First-principles data

With rev-vdW-DF2, we obtain for an ordered monolayer of the phosphonic acid C18H39O3P (R-PO(OH)2 → RPO3H* + ½ H2, R = octadecyl) on Al(111) (clean surface) (4.84 molecules/nm², 1 per cell) (remark: not checked against measurements; a thicker slab binds a little more weakly) a reaction energy per molecule (from the uncoated surface and the gas, negative if favourable) of -3.85 eV and a reaction energy per area (from the uncoated surface and the gas, negative if favourable) of -18.6 eV/nm².
With r2SCAN meta-GGA, we obtain for H trapped at a vacancy of Si in CoSi2 (Fm-3m) (remark: not checked against measurements) a log10 of the vacancies per host atom needed to trap half of the H (100 °C) of -13.5, a log10 of the vacancies per host atom needed to trap half of the H (400 °C) of -7.7 and a log10 of the vacancies per host atom needed to trap half of the H (800 °C) of -4.9.
With HSE06-D3(BJ)//r2SCAN+rVV10 with a ωB97M-V cluster correction, we obtain for the reaction O-H* + (O)2Zr(NEtMe)2* → (O)3Zr(NEtMe)* + HNEtMe (later ligand exchange; following O-H* + Zr(NEtMe)4 → O-Zr(NEtMe)3* + HNEtMe and then O-H* + O-Zr(NEtMe)3* → (O)2Zr(NEtMe)2* + HNEtMe; the grafted Zr is bonded to two O of the surface) on OH-terminated amorphous SiO2 (4.1 OH nm⁻²) (lateral cell size 1.45 nm²) (remark: not checked against measurements; may be largely strain; one patch of a glass that a learned potential made) a reaction energy (to the separated products) of 0.31 eV, a reaction energy (to the adsorbed products, before desorption) of -0.63 eV and a desorption energy of the gaseous product of 0.95 eV.
Calculations on gaseous GaS (name: gallium monosulfide) with binary-encounter-Bethe (BEB) theory on G0W0 levels//ωB97X-D3(BJ) (remark: not checked against measurements) yield an electron-impact ionization rate coefficient (Maxwellian electrons, kT = 2 eV) of 5.2e-16 m³/s, an electron-impact ionization rate coefficient (Maxwellian electrons, kT = 3 eV) of 3.4e-15 m³/s, an electron-impact ionization rate coefficient (Maxwellian electrons, kT = 5 eV) of 1.8e-14 m³/s and an electron-impact ionization rate coefficient (Maxwellian electrons, kT = 10 eV) of 7.2e-14 m³/s.
Calculations on clean hexagonal La2O3(0001) after uptake of 11.6 HBr/nm² (A = 1.20 nm² per surface cell) with r2SCAN+rVV10 (remark: a rebuilt layer, which a real surface needn't reach; from a provisional projection) yield a mean ICOHP of the intact back bonds to La before the modification (lifted surface O bonded to 1 H of the added atoms) of -3.50 eV and a mean ICOHP of the intact back bonds to La after the modification (lifted surface O bonded to 1 H of the added atoms) of -2.81 eV.
Calculations on an O atom (bonded to 4 Zn; 3.38 Å from the defect) at interstitial H (charge -1; as a hydroxyl; nearest metals Zn at 2.2 Å, Zn at 2.3 Å, Zn at 2.4 Å, Zn at 2.4 Å and Zn at 2.5 Å) in a-In-Zn-O (cation ratio In:Zn = 1:5) with r2SCAN meta-GGA (remark: such values missed their lab check; a learned potential made the glass; metals trap two of the electrons, and in HSE06 such forms are almost never as stable as charge +1; includes a lasting rearrangement of the glass) yield a quadrupole coupling C_Q of ¹⁷O of -2.44 MHz and a field-gradient asymmetry η of 0.63.
With r2SCAN meta-GGA, we obtain for a Zn atom (bonded to 4 O; 2.75 Å from the defect) at an O vacancy (charge +2; the missing O was bonded to 2 In and 2 Zn; nearest metals In at 2.1 Å, Zn at 2.4 Å, In at 2.5 Å, Zn at 2.7 Å and Zn at 2.9 Å) in amorphous In-Ga-Zn-O (In:Ga:Zn = 5:1:3) (remark: such values missed their lab check; a learned potential made the glass; includes a lasting rearrangement of the glass) a quadrupole coupling C_Q of ⁶⁷Zn of 29.3 MHz and a field-gradient asymmetry η of 0.71.
With rev-vdW-DF2, we obtain for atomic O coadsorbed with Cp on Ir(111) (Cp preadsorbed at 1.9 per nm²) (lateral cell area: 1.61 nm²) (remark: this method missed its lab check on clean surfaces; the layer has a lower arrangement that the search missed; the clean surface's cell may differ in width) a change in adsorption energy from the clean surface (positive if weaker) of 0.00 eV.
With PBEsol on HSE06 geometries, we obtain for Cr on Ge's site in rutile GeO2 (P42/mnm) (charge +1, spin 1/2, about D2h symmetry, nucleus: Ge with 6 O at 1.86 to 1.90 Å, 2.89 Å from the atom with the most spin, mean of 2 alike) (remark: the isotropic part lacks core polarization) an isotropic ⁷³Ge hyperfine coupling a of -34.7 MHz and an axial ⁷³Ge hyperfine coupling b (A∥ = a + 2b) of -0.87 MHz.
Calculations on diffusion of Pt-site Re via Pt vacancies in fcc platinum (path: the lowest for long-range travel) with RPBE (remark: the same calculation in PBEsol missed its lab check) yield a migration volume (positive if pressure raises the barrier) of 4.9 Å³, a slope of the migration barrier with tensile biaxial strain in the (111) plane (minimum over orientations) of -96 meV/%, a slope of the migration barrier with tensile biaxial strain in the (111) plane (maximum over orientations) of -8 meV/%, a slope of the migration barrier with tensile strain under uniaxial stress along [100] (minimum over orientations) of -109 meV/% and a slope of the migration barrier with tensile strain under uniaxial stress along [100] (maximum over orientations) of 37 meV/%.
Calculations on a surface Al atom (bonded to 4 O, and to O of the adsorbate; 1.5 Å below the adsorbate-free surface's top heavy atom) beside intact adsorbed acetylacetone (enol) on Al2O3(0001) (α phase, hydroxylated, terminal OH: 5.1 nm⁻², bridging OH: 5.1 nm⁻²) (adsorbed at a surface density of 0.73 × 10¹⁴ per cm²) with PBEsol ΔSCF on r2SCAN+rVV10 geometries (remark: its calibration, in a metal, may not carry over; a bond of the surface opens) yield a core-level Al 2p3/2 binding energy (from the vacuum level of the adsorbate-free surface, calibrated to one measured line) of 79.95 eV.
Calculations on the reaction cyclo[C(CH3)(NCH3)N(CH3)SiH2]* → SiH2N(C(CH3)(NCH3))(CH3)* on Ni/Si-terminated NiSi(010) (axes b < a < c) with harmonic transition-state theory on r2SCAN+rVV10//rev-vdW-DF2 (remark: the same calculation in rev-vdW-DF2 missed its lab check on barriers; a bond is so stretched that an adsorbate may be little more than its pieces; the barrier may be far too high, as the path may not begin at the reactant's lowest pose; the path may not begin at the reactant's pose) yield a log10 of the forward rate constant in s⁻¹ (200 °C) of 9.4, a log10 of the forward rate constant in s⁻¹ (300 °C) of 10.1 and a log10 of the forward rate constant in s⁻¹ (400 °C) of 10.6.
Calculations on Te incorporated on the O sublattice in β-gallia (charge +2, on the O site with 3 Ga at 1.84 to 1.94 Å, atom: Te with 1 O at 2.04 Å and 4 Ga at 2.53 to 3.11 Å, part of the defect) with r2SCAN ΔSCF (remark: such values missed their lab check, which had only other elements) yield a core-level Te 3d binding-energy shift (relative to Te on O's site at charge 0) of 2.42 eV, an initial-state part of the Te 3d shift (relative to Te on O's site at charge 0) of 2.31 eV and a final-state (screening) part of the Te 3d shift (relative to Te on O's site at charge 0) of 0.11 eV.
Calculations on layered hexagonal (held flat) AlN with Zn on 16.7% of the cation sites and Hf on 16.7% of the cation sites (clamped to the wurtzite phase's (0001) plane at 0% biaxial strain, one quasi-random Al32Zn8Hf8N48 cell) with r2SCAN+rVV10 yield an effective coordination number of N of 3.4 and a mean bond length of N of 1.877 Å.
Calculations on V_Si near the interface of SiO2 on strain-relaxed Si0.5Ge0.5(001) (distance 4.9 Å into Si0.5Ge0.5 from interface 2, 2 Ge + 2 Si coordinated site, EF at VBM of Si0.5Ge0.5, elemental Si reference) with HSE06 hybrid DFT (remark: one site in one model; not converged with the cell's size; not checked against measurements) yield a formation energy (charge +1) of 3.07 eV.
With ωB97M-V/SMD//B3LYP-D4, we obtain for TS1 (Ti(OH)3-OTi(OH)3 + H3PO4, Ti–O cleavage, TiO2 cluster model, aq.) (1 further explicit water, etchant at 1 mol/L, a path on which the metal first binds the new group; at this point: Ti-O forms) a Ti-O Wiberg bond order (bond to the leaving group) of 0.87, an intrinsic atomic orbital charge on the central Ti of 1.53 e, an intrinsic atomic orbital charge on the leaving O of -0.72 e and a Ti-O Wiberg bond order (forming bond) of 0.06.
With PBE0-D3(BJ)/SMD//B3LYP-D4, we obtain for the aqueous HF + H3PO4 etch step that breaks the Si-O bond of the SiO2 model cluster Si(OSiH3)2(OH)-OH (explicit solvation by 3 extra waters, 1 molar etchant in preassociated form, associative channel) (remark: this method missed its lab check; in ωB97M-V/SMD it lies below a neighboring minimum, so is no barrier from that side) a Gibbs energy of the second transition state relative to the separated reactants (H transfer, 25 °C) of 28.6 kJ/mol.
Calculations on near-interface oxygen vacancy in a-La2O3/a-SiO2 (1.5 Å deep in the a-La2O3 layer measured from interface 2, bonded to 4 La) with HISS (remark: one site in one model; a nearby site is lower; a lower state of another sort isn't counted; not converged with the cell's size; a lower structure may be missing; the same calculation in HSE06 missed its lab check) yield an effective correlation energy U (charge +1) of 0.11 eV.
With HSE06 ΔSCF on r2SCAN geometries, we obtain for Ni on Ti's site in rutile TiO2 (P42/mnm) (charge 0, atom: Ti with 6 O at 1.93 to 2.00 Å, 3.5 Å from the defect) (remark: such values missed their lab check, which had only other elements; metastable, as the same atoms form a lower defect; the ground state's spin is unsure) a core-level Ti 2p binding-energy shift (relative to the perfect crystal) of -0.04 eV.
Calculations on Au in an interstitial position in zinc-blende gallium(III) arsenide (charge +1, atom: Au with 3 Ga at 2.54 to 2.56 Å and 3 As at 2.55 Å, part of the defect) with HSE06 ΔSCF on r2SCAN geometries (remark: such values missed their lab check, which had only other elements; one k-point can split like atoms by about 0.3 eV; the frozen core may make Au's shifts too large) yield a core-level Au 4f binding-energy shift (relative to Au on Ga's site at charge -2) of 2.47 eV.
With ωB97X-D3(BJ), we obtain for the transition state of the gas-phase ligand exchange Co(tmeda)Cl2 + SiH2I2 → Co(tmeda)ClI + SiH2ClI (quartet path; tmeda: tetramethylethylenediamine) a Co-Cl distance (breaking bond) of 2.48 Å, a Co-Cl Mayer bond order (breaking bond) of 0.40, a Si-I distance (breaking bond) of 2.69 Å, a Si-I Mayer bond order (breaking bond) of 0.69, a Co-I distance (forming bond) of 2.65 Å and a Co-I Mayer bond order (forming bond) of 0.60.
Calculations on an isolated slab with 6 metal-atom layers built from bulk P42/nmc Hf0.5Zr0.5O2 in the (101) orientation (indexed on a 3.6 × 3.6 × 5.2 Å cell, Hf and Zr in alternate planes, bare, 1 Zn for Hf and 1 O vacancy per 45 Å² cell, dopants in the outermost cation layer) with PBEsol on r2SCAN+rVV10 geometries (remark: not checked against measurements; the doped film is only metastable) yield a solution energy (taking up wurtzite ZnO and giving off monoclinic HfO2) of 0.449 eV per Zn and a change on doping in the vacuum-level step (face near the dopants minus far face) of -0.07 eV.
Calculations on a C atom (bonded to N and 3 C) of intact adsorbed Ta(NtBu)(NEt2)3 on pristine p(2×2)-reconstructed Si(100) with buckled dimers (adsorbed at a surface density of 0.42 × 10¹⁴ per cm²) with PBEsol ΔSCF on r2SCAN+rVV10 geometries (remark: its lab check passed, but had no case like this; at best metastable, as a reacted form is lower) yield a core-level C 1s binding energy (from the vacuum level of the adsorbate-free surface, calibrated to one measured line) of 291.33 eV.
Calculations on Si_As at the Al core of the 30° Shockley partial dislocation in aluminum arsenide (AlAs) (F-43m) (Burgers vector 1/6⟨112⟩, line along ⟨110⟩, glide plane (111), core structure: glide set, with its core atoms paired along the line, one defect per 16.1 Å of line) with r2SCAN meta-GGA (remark: this method missed its lab check in Si; includes the potential of a charged line, which depends on the cell) yield a binding energy to the dislocation (positive if they attract, Fermi level at mid-gap, charge +1 at the core and -1 in the bulk) of 0.31 eV and a binding energy to the dislocation (positive if they attract, charge -1) of 0.05 eV.